When Ir(111) with one Ir atom 2.2 Å below the surface replaced by Nb is calculated with rev-vdW-DF2, the height of Nb above the clean surface's top atoms is -2.10 Å, the displacement of Nb from the lattice site is 0.08 Å, the distance from Nb to the nearest Ir is 2.66 Å, the Bader charge of Nb is 1.55 e and the largest displacement of a host atom is 0.05 Å. When the gas-phase ion-pair formation e⁻ + TiOI → TiO⁺ + I⁻ + e⁻ is calculated with B2GP-PLYP-D3(BJ)//ωB97X-D3(BJ) (remark: not checked against measurements), the thermochemical threshold energy at 0 K is 7.22 eV.